First-principles data

With B3PW91, we obtain for ordered Mg$_{0.5}$Cd$_{0.5}$Te in P-4m2 (remark: doubtful: it includes the strain energy of another functional's geometry) a mixing enthalpy with respect to F-43m CdTe and F-43m MgTe of 1.440 meV/atom.